Simulation summary

[r2SCAN with semicore states] InGaZnO₄ (amorphous, low density, 5.53 g/cm³), In atom (bonded to 5 O at 2.06 to 2.18 Å), sample 8, generated by quenching, no defect introduced (remark: such values missed their lab check, which had only other elements; a learned potential made the glass): ¹¹⁵In quadrupole coupling C_Q (eQV_zz/h) = -213 MHz